Computed values

Sr₂Au [Cmc2₁] by r²SCAN -> unscreened plasma energy of the conduction electrons 2.97 eV, unscreened plasma energy (minimum over polarisation directions) 2.67 eV, lowest bulk plasmon energy 3.68 eV, width Δ(ħω) of the transparency band above the plasmon 0.00 eV, plasmonic figure of merit −ε′/ε″ at 633 nm 0.99, αs (opaque sample) 37 %
Sr₂MnCu₃Ge₄ [P-4m2] by r²SCAN -> number of electrons in occupied 4p states per Ge atom 3.4, mean energy of the filled germanium 4p states measured from the Fermi level -2.67 eV